[HSEsol] YPt2Pd [Cmmm]: volume = 17 Å³ per atom
[rVV10] NbF4 [I4/mmm], +1% uniaxial strain along [100]: calculated band gap = 0.0 eV
[GAM] Nb4Mo3Pt [Pmmm], +4.5% (001) biaxial strain, out-of-plane dimension fixed: density of states within about 0.2 eV of the Fermi level = 0.831 states/eV per atom, energy relative to the unstrained cell = 89.13 meV/atom, mean in-plane stress, positive in tension = 17.79 GPa
[optB86b-vdW] RbInBr3 [Imm2] (remark: doubtful: it includes the strain energy of another functional's geometry): formation energy = -1.4 eV per atom
[DFT (PBEsol)] Sn3AsO4F3 [R3], with the lattice vectors of Sn3PO4F3: static dielectric constant = 19
[DFT (PBEsol)] AlInO2 [I4mm]: elastic constant C33 = 178.6 GPa, elastic constant C44 = 31.74 GPa, Poisson's ratio (Hill average) = 0.347
[MACE-MPA-0 (machine-learned potential)] MgRh2Al [P4/mmm]: lowest optical phonon at the zone centre (negative if imaginary) = 125.7 cm⁻¹
[PET-MAD-S 1.6 (machine-learned potential)] BaAuZn3 [I4mm]: shear modulus (Hill average) = 17.59 GPa, Young's modulus (Hill average) = 47.63 GPa, elastic constant C11 = 87.06 GPa, elastic constant C12 = 26.18 GPa, elastic constant C13 = 48.82 GPa, elastic constant C33 = 68.62 GPa
[rMS-RPBEl] Pb7S5Se2 [R-3m]: formation energy = -0.4 eV per atom
[HISS+SOC] Cd2Be4S3Se3 [P3m1]: calculated smallest direct gap = 3.609 eV, hole mass (harmonic mean over directions) = 0.543 m_e
[r2SCAN+D3(BJ)] CsGeSbI6 [P312]: volume = 49 Å³ per atom
[HSE06 hybrid DFT] BeZn2CdSe4 [P-42m], with the lattice vectors of BeZn2CdS4: calculated band gap = 3.1 eV
[vdW-DF3-opt1] silver aluminate (AgAlO2) [Pna2_1]: calculated smallest direct gap = 1.024 eV
[r2SCAN meta-GGA] In3AlSb4 [R3m]: volume = 34 Å³ per atom
[vdW-DF-cx] SiZr2TiO8 [Cmm2] (remark: doubtful): mean electron effective mass = 1.63 electron masses
[DFT (PBEsol)] NaCd2GaO4 [I-42m] (remark: doubtful): mean electronic relative permittivity = 4.666, long-wavelength refractive index (mean over directions) = 2.160